First-principles data

At the r2SCAN level, the (10-14) surface of Ag16AuTa15O48 (space group R-3) (remark: may be polar) shows a γ_surf of 1.09 J m⁻².
At the r2SCAN level, Al2 Co2 Ge1 (space group #164) shows a density of 6.15 g/cm^3, a ΔE vs. competing phases of 123 meV/atom, a cohesive energy per atom of 4.40 eV/atom and an electronic density of states at the Fermi level N(EF) of 0.59 per eV per atom.
According to PBEsol, C54 Lu1 Nb26 Ti1 V26 (space group #164) has a density of 7.12 g/cm^3, a ΔE vs. competing phases of 88 meV/atom and an electronic density of states at the Fermi level N(EF) of 0.46 per eV per atom.
According to HSEsol, N3 W1 Y1 (space group #33) has a volume of 11.7 Å^3/atom.